Calculated properties

| Formula | Case | Theory | Average C–N bond length (2 bonds of the defect C, 72-site supercell, single k-point) [Å] | Average Be–N bond length (2 bonds of the defect Be, 72-site supercell, single k-point) [Å] | net μ_spin [μB] |
|---|---|---|---|---|---|
| aluminium nitride | carbon–beryllium complex (C_N–Be_Al), C1 geometry, q = +4 | r²SCAN | 1.400 | 1.677 | 0 |